DFT results

r²SCAN run on rhombohedral Au12Pd5Ba2 (R-3m), B interstitial finished: binding energy of a single interstitial B atom = -0.39 eV, lattice volume expansion due to a single boron interstitial = 11.8 Å^3, net spin moment change of the simulation cell after inserting one boron atom = 0.00 μB